| Crystal | System | Functional | Remark | Result |
|---|---|---|---|---|
| amorphous InGaZnO4 with a low mass density of 4.75 g cm⁻³ | O atom (bonded to 1 In and 2 Zn at 1.89 to 2.03 Å), defect-free, quenched sample 8 | HSE06 on r2SCAN geometries | such values missed their lab check; a learned potential made the glass | quadrupole coupling C_Q of ¹⁷O 5.15 MHz |
| densified vitreous SiO2 | reaction Si-O + HF → Si-F + H-O of one molecule with one Si-O bond, at one 1.62 Å bond picked as typical, with the attacked Si bonded to 4 O, and the leaving O to 2 Si at an angle of 139° to the bond | r2SCAN on r2SCAN+rVV10 geometries | not checked against measurements; the glass is a bond-switching model | energy of the molecule beside the bond before it reacts (relative to the free gas and the empty glass) 0.09 eV |